Simulation summary

Crystal & Symmetry & Functional & Remark & Energy of mixing ΔE$_{mix}$ (reference states: Cs$_2$SnI$_6$ and Rb$_2$SnI$_6$, both in space group Fm-3m) [meV per atom] \\
\hline
CsRbSnI6 & F-43m & DFT-LDA & doubtful: the cell and its end members may not have kept one structure & 0.025 \\